When ScLuYLaO₆ in R3, no. 146 is calculated with PW91 (remark: doubtful: it includes the strain energy of another functional's geometry), the mixing enthalpy with respect to R3 Y₂LuScO₆ and R3 La₂LuScO₆ is -10.07 meV per atom.